When Ga₂PSCl in P3m1 is calculated with HSE06, the calculated band gap is 1.95 eV.
We ran r2SCAN on YCd2Sn in P4/mmm and found that its volume is 23.8 Å³/atom.
We ran r2SCAN on Cs2Rh2Cd4Br in P4/mmm and found that its density is 6.09 g/cm³, its energy above competing phases is 87 meV/atom, its cohesive energy is 2.48 eV/atom and its states at Fermi level is 0.40 per eV per atom.
When ReLaSi in P4/nmm is calculated with r2SCAN, the resistivity at 300 K is 68.9 μΩ cm.